A neutral O vacancy (site 1 of 3) in Ni2P2O7 (C2/m) (33-atom cell) was studied in DD-r²SCANH (remark: not the ground state), where its theoretical widest gap near the Fermi level equals 5.662 eV, its theoretical gap between filled and empty levels equals 5.662 eV, its net spin moment of the cell equals 12 μB and its largest spin moment on one atom equals 1.807 μB.

The neutral S vacancy (site 2 of 3) in Hf₄S₃Se₄Te (Pm, monoclinic) (24-atom simulation cell) was studied in r²SCANh (remark: doubtful: the moment doesn't fit the electron count, so bands are partly filled on this k-mesh), where its theoretical widest gap near the Fermi level equals 0.210 eV, its theoretical gap between filled and empty levels equals 0.000 eV, its net spin moment of the cell equals 1 μB and its largest spin moment on one atom equals 0.179 μB.

PbZr₃O₈ (I4̄2m, tetragonal) was studied in GW (G₀W₀@r²SCAN), where its theoretical widest gap near the Fermi level equals 3.568 eV and its theoretical gap between filled and empty levels equals 3.568 eV.

Within HSE, BiTl₂ScSe₄ (P2/m, monoclinic) is found to have a theoretical widest gap near the Fermi level of 0.810 eV and a theoretical gap between filled and empty levels of 0.810 eV.